Simulation summary

| formula | case | method | remark | distance from the attacked La to the leaving O [Å] | distance from the attacked La to the molecule's N [Å] | distance from the molecule's N to the transferred H [Å] | distance from the leaving O to the transferred H [Å] |
|---|---|---|---|---|---|---|---|
| glassy LaAlO3 | reaction La-O + NH3 → La-NH2 + H-O of one molecule with one La-O bond, after reaction at one 2.28 Å bond chosen for a low-lying TS, a site with 6 O neighbors on the attacked La and 3 La on the leaving O, at 103° and 114° to the bond | r2SCAN+rVV10 | a learned potential made the glass; other bonds change too; the attacked bond doesn't fully break | 2.49 | 2.65 | 2.45 | 0.97 |